DFT results

MgCdTe2 in P4/mmm, -1.5% uniaxial strain along [001]; DFT (PBEsol); lowest Γ-point phonon frequency excluding acoustic modes (imaginary reported as negative): 24.66 1/cm
PbSiGe2 in P-4m2; PET-OMAD-S (machine-learned potential); mean atomic volume: 25.9 A^3/atom
Ba2ZrPbO6 in Fm-3m, -3% biaxial strain in the (001) plane; GW (G0W0@PBEsol); calculated VBM–CBM gap: 3.42 eV
Rb4SnS4 in P-43m; DFT-LDA; formation enthalpy: -1.19 eV per atom
GeZnO2 in P21/m, on the lattice of SnZnO2; HSE06 hybrid DFT; calculated minimum vertical band gap: 1.994 eV
Ca3BN2Br3 in R32, +3% biaxial strain in the (0001) plane; r2SCAN meta-GGA; a: 16.50 Å; c-axis lattice parameter: 11.77 Å; theoretical density: 2.862 g cm⁻³; average nearest-neighbor distance: 2.230 Å; shortest Ca–neighbor distance in the first coordination shell: 2.322 Å; longest Ca bond length in the first coordination shell: 2.378 Å
ZnCdRh4O8 in F-43m; MACE-MPA-0 (machine-learned potential); mean atomic volume: 12.1 A^3/atom
LiPtIn2 in Fm-3m; DFT (PBEsol); D(E) averaged from about 0.2 eV below to about 0.2 eV above EF: 0.248 states/eV per atom; mean carrier speed at the Fermi energy: 10.87 10⁵ m/s; ħω_p (directional average): 6.979 eV; orientationally averaged ρλ figure of merit: 11.88 10⁻¹⁶ Ω m²